TiNi₅Li₂O₈ in Immm, no. 71
functional: r2SCAN
fully quasi-harmonic mean linear thermal expansivity at room temperature computed with r2SCAN: 12.0 ppm/°C
degree of cancellation of the positive thermal expansivity contribution by negative-γ phonon modes at room temperature (r2SCAN meta-GGA): 0.00 %

OsCuRb₂O₆ in I4/m, no. 87, temperature: 300
functional: Boltzmann equation in PET-MAD, on a structure that the potential relaxed and DFT didn't
wave-like tunneling fraction of κL at room temperature from the Boltzmann transport equation with a machine learning potential: 19.39 %
fraction of the scattering of heat-carrying phonons arising from four-phonon (4ph) processes at room temperature in a Boltzmann transport calculation with a machine learning interatomic potential (MLIP): 14.8 %
phonon mean free path at 50% cumulative lattice thermal conductivity at room temperature (BTE, machine-learning potential): 4.8 nm
lattice thermal conductivity along the a axis at room temperature from the Boltzmann transport equation with a machine learning interatomic potential: 1.98 W/m-K
lattice thermal conductivity along the b axis at room temperature from the Boltzmann transport equation with a machine-learning potential: 1.98 W/m-K
c-axis κ_lat at room temperature from Boltzmann transport with a machine-learned force field: 0.74 W/m-K

ScLuH₂O₂ in P-4m2, no. 115, temperature: 300, grain: 20
functional: Boltzmann equation in r2SCAN
direction-averaged lattice contribution to the thermal conductivity at room temperature from Boltzmann transport theory at the r2SCAN level: 13.36 W/m-K
κ_lat along the lowest-conductivity axis (T = 300 K, BTE, r²SCAN): 11.17 W/m-K
ratio of maximum to minimum directional lattice thermal conductivity at room temperature from the Boltzmann transport equation with the r2SCAN functional: 1.29
average relative linewidth ⟨Γ/ω⟩ at room temperature from the r2SCAN phonon Boltzmann equation: 2.00 %
wave-like tunneling fraction of the lattice thermal conductivity at room temperature from the Boltzmann transport equation with r2SCAN: 1.00 %
r²SCAN κl,avg at room temperature and grain size d = 20 nm: 4.6 W/m-K

glaserite-type K₁.₅Na₀.₅MoO₄(10-10) surface in P-3m1, no. 164
functional: r2SCAN+rVV10
E_surf: 0.49 J/m²

Pt3Si4 in Pnma
functional: r2SCAN
r.m.s. velocity on the Fermi surface: 5.81 10⁵ m/s
plasma energy along the a direction: 2.81 eV
b-axis plasma frequency: 4.30 eV
ħω_p,c: 3.07 eV

Cd₄SiAs₄ in P2₁, no. 4, spin polarisation off
functional: r2SCAN+rVV10
computed VBM–CBM gap: 0.06 eV

BaK₄Rb in P-3m1, no. 164
functional: r2SCAN, from the Fermi surface
direction-averaged plasma frequency: 2.93 eV

SnMg₃LiB₄H in P3m1, no. 156
functional: r2SCAN
mass density: 3.35 g/cm³
atomization energy per atom: 3.86 eV/atom
N(EF): 0.19 per eV per atom